With PET-OMAD-S (machine-learned potential), we obtain for Cs2AgInCl6 (Fm-3m) (on the lattice of Cs2AgInBr6) (remark: without LO-TO splitting) a highest zone-center phonon frequency of 217 cm⁻¹.
Calculations on HfZrS4 (P-4m2, #115) with vdW-DF-C09 yield a volume of 20 Å³ per atom.
With PW91, we obtain for KIrIn (F-43m, #216) a density of states within about 0.2 eV of the Fermi level of 0.805 states/eV per atom and a mean Fermi velocity of 3.101 10⁵ m/s.
Calculations on double perovskite MgLa2ZrO6 (+0.75% uniaxial deformation along [100]) with GGA-PBEsol yield a theoretical smallest direct gap of 4.218 eV.
With GGA-PBEsol, we obtain for spinel MnRh2O4 (-2.4% equibiaxial strain in (001)) a density of 7.055 g/cm³, a mean distance to the nearest neighbour of 2.009 Å, a shortest distance from Rh to its first shell of neighbours of 2.033 Å, a longest distance from Rh to its first shell of neighbours of 2.046 Å and a strain normal to the (001) plane of 3.054 %.
Calculations on PtReS4 (P2/m, #10) with LDA (VWN) yield a density of states within about 0.2 eV of the Fermi level of 0.552 states/eV per atom.
With SCAN, we obtain for tantalum arsenide (TaAs) (F-43m, #216) a density of states within about 0.2 eV of the Fermi level of 1.150 states/eV per atom and a mean Fermi velocity of 3.064 10⁵ m/s.
With optB88-vdW, we obtain for hafnium titanate (HfTiO4) (C2, #5) (+1% equibiaxial strain in (001)) a volume of 13 Å³ per atom.
Calculations on TlH (Fm-3m, #225) with GGA-PBEsol yield a density of states within about 0.2 eV of the Fermi level of 0.252 states/eV per atom and a mean Fermi velocity of 11.33 10⁵ m/s.
Calculations on β-quartz silica with CHGNet 0.3.0 (machine-learned potential) yield an energy relative to the P3221 structure of 0.79 meV/atom.
Calculations on Hf2ZrTiO8 (P-42m, #111) (+1.5% (001) biaxial strain, out-of-plane dimension fixed) with HSE yield a theoretical band gap of 5.1 eV.
With GGA-PBE, we obtain for IrCo2Ag (P4/mmm, #123) a formation energy of 0.4 eV per atom.